First-principles data

- ZnGeN2 (space group I-42d): DFT (PBEsol) bulk modulus 183 GPa